{"formula": "Y6SnAs2Se3", "sg": "C2/m", "xc": "r2SCAN+rVV10", "elastic constant C46 [GPa]": -10.2}
{"formula": "Ba2SnTe3", "sg": "C2/c", "xc": "r2SCAN+rVV10", "energy above the convex hull [meV/atom]": 51, "cohesive energy per atom [eV per atom]": 4.02, "ρ_calc [g cm⁻³]": 5.35, "ΔH_f (incl. SOC) [eV per atom]": -1.444}
{"formula": "C12H12CoN8O2", "sg": "P21/c, no. 14", "xc": "r2SCAN+rVV10", "calculated E_g^dir [eV]": 1.46}
{"formula": "BaYSe2", "sg": "R-3m, no. 166", "xc": "r2SCAN+rVV10", "wavelength of the reflectance dip [nm]": 590, "reflectance at the dip [%]": 3}
{"formula": "PdAu2Ga3", "sg": "Pmc21, no. 26", "xc": "r2SCAN", "volume [A^3/atom]": 16.8}
{"formula": "Eu3Si2As4", "sg": "P21/c, no. 14", "xc": "r2SCAN+rVV10", "net magnetic moment μ [μB/atom]": 2.33}
{"formula": "AgCu2PS4", "sg": "Pmn21, no. 31", "xc": "r2SCAN", "avg. Bader vol. (Ag) [Å3]": 20.5, "avg. Bader vol. (Cu) [Å3]": 13.6, "avg. Bader vol. (P) [Å3]": 11.3, "avg. Bader vol. (S) [Å3]": 22.2}
{"formula": "Ba2NiIr", "sg": "R3m", "xc": "r2SCAN+rVV10", "logarithmic derivative of the magnetic moment with respect to volume": -1.51, "K [GPa]": 18.5}
{"formula": "Mg4ZrPt15", "sg": "P4/mmm, no. 123", "xc": "r2SCAN", "color coordinate L*": 84, "a*": -3, "b*": 1, "CIELAB chroma": 3}
{"formula": "TiNbS4", "sg": "C2/m, no. 12", "xc": "r2SCAN+rVV10", "imaginary part of the interband dielectric function at 3 eV": 3.5, "imaginary part of the interband dielectric function at 5 eV": 10}
{"formula": "Ir2S3", "sg": "R-3c, no. 167", "xc": "r2SCAN", "formation energy from the elements [eV per atom]": -0.51, "measured": "Ir2S3 (Pbcn): formation enthalpy = -234 kJ/mol"}
{"formula": "BaH2P2O6·2H2O", "sg": "C2221", "xc": "r2SCAN", "formation energy from the elements [eV per atom]": -1.79}
{"formula": "K3Na3CaI8", "sg": "R-3m, no. 166", "xc": "r2SCAN+rVV10", "calculated energy band gap [eV]": 4.53}
{"formula": "xenotime YPO4", "sg": "I41/amd", "xc": "r2SCAN", "number of electrons in occupied 4d states per Y atom": 1.1, "centroid of the occupied Y 4d PDOS (E_VBM = 0) [eV]": -3.34, "number of electrons in occupied 3p states per P atom": 1.0, "centroid of the occupied P 3p PDOS (E_VBM = 0) [eV]": -5.04, "number of electrons in occupied 2p states per O atom": 5.0, "centroid of the occupied O 2p PDOS (E_VBM = 0) [eV]": -2.60}
{"formula": "LaAu9Zn3", "sg": "C2/m, no. 12", "xc": "r2SCAN", "avg. Bader vol. (La) [Å3]": 20.5, "avg. Bader vol. (Au) [Å3]": 20.1, "avg. Bader vol. (Zn) [Å3]": 11.5}
{"formula": "Ni10GeB3", "sg": "Fm-3m, no. 225", "xc": "r2SCAN", "zz component of the Ge electric-field-gradient tensor in its principal axis system [×10²¹ V/m²]": 0.00, "zz component of the B electric-field-gradient tensor in its principal axis system [×10²¹ V/m²]": 0.06, "EFG asymmetry parameter η at the B site": 0.00, "modulus of the boron nuclear quadrupole coupling e²Qq/h [MHz]": 0.062, "maximum boron nuclear quadrupole resonance (NQR) frequency [MHz]": 0.031}